DFT results

Compound	Symmetry	Theory	Main EELS peak energy (TDDFT) [eV]
SnCrTlS4	Pm	time-dependent r²SCAN	18.7